[r²SCAN+U] NiAl2O4 [Imma]: volume per atom = 9.3 Å^3/atom
[r2SCAN] MgCrIrS4 (110) surface [Imma] (remark: may be polar): surface energy per unit area = 1.00 J/m^2
[r2SCAN] CaCd2P2 [P-3m1]: magnetic moment = 0.00 μB per atom
[r2SCAN] LuCuZnAs2 (001) surface [Pnma] (remark: perhaps lowered by a distortion): surface energy per unit area = 0.69 J/m^2
[r²SCAN+rVV10] ScSbS3 [Pnma]: bulk modulus B0 = 13 GPa
[MPB, on r²SCAN with the gap of HSE06] Ga2MoN4 [R-3]: minimum waveguide pitch (two guides, λ = 532 nm) = 576 nm
[r²SCAN+rVV10] Sc3SbTe2 [Immm]: bandwidth of hyperbolic dispersion = 0.00 eV, CIELAB chroma = 5, CIELAB lightness = 61, CIELAB red–green component = 1, b* value = -5, plasma energy (minimum over polarisation directions) = 3.78 eV
[Boltzmann equation in r²SCAN+U] LuCuO2 [P6_3/mmc], temperature: 300: directionally averaged κL at 300 K (BTE, r2SCAN+U) = 21.75 W m-1 K-1, smallest eigenvalue of the κ_lat tensor (r2SCAN+U, T = 300 K) = 20.6 W m-1 K-1, κL,max/κL,min at 300 K from the r²SCAN+U phonon BTE = 1.16, mean phonon Γ/ω at 300 K (r2SCAN+U BTE) = 1.30 %, relative contribution of phonon coherences to the lattice thermal conductivity at 300 K (BTE, r2SCAN+U) = 0.83 %
[HSE06] CdMn4S5 [I4/m]: computed Eg (direct) = 2.68 eV
[r²SCAN+rVV10] Sb(BO3)(TeO3) [P3]: enthalpy of formation = -1.68 eV/atom
[r2SCAN] Y3Pt3InSb2 (130) surface [Imm2]: surface energy per unit area = 1.13 J/m^2
[r²SCAN+rVV10] NaCl-type SiTe: rigidity modulus = 47 GPa, elastic modulus = 111 GPa
[r2SCAN] Mg6NbO8 [Cmmm]: computed Kane energy parameter of the lowest vertical band-to-band transition = 0.00 eV
[r²SCAN+rVV10] ZrIr2CdBi2 [I-42d]: magnetic moment = 0.00 μB per atom
[r2SCAN] scheelite-type LiScF4: computed electronic band gap = 7.00 eV
[r²SCAN+rVV10] PbSn9O20 [P2/m]: enthalpy of formation = -1.85 eV/atom
[r2SCAN] Mn3Fe4Co8Ni [Pm-3m]: bulk modulus B0 = 196 GPa
[r2SCAN] HfRe2B [Cmcm]: enthalpy of formation = -0.50 eV/atom
[r²SCANh] Bi2ZnO4 [P4_2/mbc]: computed Eg (direct) = 3.48 eV, computed band gap with SOC = 3.41 eV, theoretical density = 8.08 g/cm^3, energy above the convex hull of competing phases = 43 meV atom⁻¹
[PBEsol] MgCu2Si2 [I4/mmm], (114) surface: E_vac − EF = 4.57 eV
[r2SCAN] LiTiO2 [Fd-3m]: intermediate-to-maximum principal plasma frequency ratio = 1, solar absorptance of a flat surface = 60 %, luminous transmittance in daylight (10 nm film) = 95 %, plasmonic figure of merit −ε′/ε″ at 633 nm = 1.16, reflectance R at λ = 633 nm = 51 %, a* minus b* in the CIE L*a*b* colour space = 17
[r2SCAN] MnZn3 [P63/mmc]: theoretical density = 7.46 g/cm^3, energy above the convex hull of competing phases = -17 meV atom⁻¹, E_coh per atom = 2.01 eV/atom, N(EF) = 0.39 per eV per atom
[r²SCAN+rVV10] LiBeP [P63mc]: rigidity modulus = 77 GPa, elastic modulus = 176 GPa
[r2SCAN] FeB [P-6m2] (remark: the magnetic order is undecided): magnetic moment = 0.00 μB per atom [experiment: FeB (Pnma): saturation moment per atom = 0.56 μB (extrapolated to 0 K)]
[r2SCAN] Pd2AgHg (111) surface [P4/mmm]: E_vac − EF = 4.71 eV
[r2SCAN] TaAlB4 [P6/mmm]: theoretical density = 7.91 g/cm^3, energy above the convex hull of competing phases = 45 meV atom⁻¹, E_coh per atom = 6.41 eV/atom, N(EF) = 0.11 per eV per atom
[r2SCAN] CuCdAlS3 [Cm]: a-axis lattice thermal conductivity at 300 K (r2SCAN, phonon BTE) = 4.94 W m-1 K-1, BTE-calculated b-direction phonon thermal conductivity κph at 300 K in r2SCAN = 6.93 W m-1 K-1, r2SCAN BTE lattice thermal conductivity along c at 300 K = 5.09 W m-1 K-1, thermal-conductivity-weighted median phonon mean free path at 300 K from r2SCAN BTE calculations = 169.8 nm, lattice contribution to the thermal conductivity at 300 K (directional average, single isotope per element, r2SCAN + BTE) = 5.80 W m-1 K-1, 4-phonon to total scattering rate ratio for heat-carrying modes (phonon BTE, r2SCAN, 300 K) = 17.7 %
[a photodiode's simulation (drift-diffusion, with HSE06's gap and AMSET on r²SCAN's bands)] Hf3ON3Cl [R-3m], wavelength: 248, thickness: 2000, diameter: 50, bias: 3, gap: HSE06, bands: semilocal: bandwidth (BW) as a photodiode = 2.43 GHz, QE at 248 nm = 100 %, bandwidth × quantum efficiency = 2.43 GHz, photodiode saturation current density = 271.3 A/cm²
[r2SCAN] K4Ca3LaMn8Sn4Sb4 [P4mm]: bulk modulus B0 = 33 GPa
[r²SCAN, for the best-conducting or the mean polarisation] YGe2 [Cmcm] (remark: above a zero of ε1 at 2.91 eV that is too damped to count): energy of the lowest-lying plasmon mode for the most conducting or the mean polarization = 15.57 eV
[r2SCAN] SnGeO4 [I41md]: rigidity modulus = 107 GPa, elastic modulus = 277 GPa
[G0W0 from r²SCAN] TaWN2 [P-6m2], start: r²SCAN: hot-electron lifetime at 2 eV (G0W0) = 5.3 fs, λ_IMFP of electrons at an energy of 2 eV (G0W0) = 2.3 nm, τh at 2 eV (G₀W₀) = 16.9 fs, hole IMFP at 2 eV (G0W0) = 6.1 nm, λ_IMFP of electrons at an energy of 5 eV (G0W0) = 0.8 nm